First-principles data

monoclinic HfO2 (P21/c), La on Hf's site, charge 0, spin 1/2, about C1 symmetry, nucleus: Hf with 7 O at 2.02 to 2.29 Å, 3.89 Å from the atom with the most spin by r2SCAN on HSE06 geometries (remark: the isotropic part lacks core polarization) -> Hf-177 isotropic HFCC 1.05 MHz, b(¹⁷⁷Hf) in A∥ = a + 2b 3.18 MHz
HfZrO$_{4}$ (Pc), vacancy–C defect pair (VO–CO), polar orthorhombic phase, Hf and Zr in alternate (001) planes, charge -1, spin 1/2, on the O site with 1 Hf and 2 Zr at a mean 2.11 Å and the O site with 2 Hf and 2 Zr at a mean 2.19 Å, about C1 symmetry, nucleus: Hf with 5 O at 2.08 to 2.21 Å and 1 C at 2.12 Å, 3.93 Å from the atom with the most spin by PBEsol on HSE06 geometries (remark: this charge is never the stable one; the isotropic part lacks core polarization) -> Hf-177 isotropic HFCC 36.8 MHz, b(¹⁷⁷Hf) in A∥ = a + 2b 5.80 MHz
hafnon (HfSiO$_{4}$), Hf-site vacancy (VHf), charge +2, spin 1, about C2 symmetry, nucleus: Hf with 8 O at 2.04 to 2.39 Å, 2.34 Å from the atom with the most spin, mean of 2 alike by hybrid DFT (HSE06) (remark: the state is in doubt; the isotropic part lacks core polarization) -> Hf-177 isotropic HFCC -6.33 MHz, b(¹⁷⁷Hf) in A∥ = a + 2b -0.27 MHz